Simulation summary

Sc2PbHfO6 (R3), neutral Hf-on-Pb antisite (Hf_Pb), 40-site supercell by HSE => calculated max. energy gap near EF 3.895 eV, calculated E_LUMO − E_HOMO 0.641 eV
YNi2Zn4 (101) (I4/mmm), 11.7 Å thick film by GGA-PBEsol => γ_surf 1.71 J/m²
WIrRh (P21/m) by r²SCAN+SOC (remark: doubtful: it includes the strain energy of another functional's geometry) => formation energy from the elements -0.27 eV/atom
Sc2NbZn (110) (P4/mmm), 8.7 Å thick film by N12 => work function Φ 3.46 eV
Hf3B2Bi (P63/mmc), neutral N interstitial (N_i), relative to the pure elements, supercell of 36 atoms by LDA (remark: doubtful: it includes the strain energy of another functional's geometry) => formation energy E_f -1.81 eV
Na2US3 (C2/m), (010) surface, 11.9 Å film by r²SCAN => E_vac − E_CBM 3.87 eV
IrCo5Al6 (Cmmm), (010) surface, 18.2 Å film by HISS (remark: doubtful: it includes the strain energy of another functional's geometry) => γ_surf 2.61 J/m²
LaZnAl (Imm2) by r²SCAN => density of states N(E) averaged over approximately EF ± 0.2 eV 0.446 states/eV per atom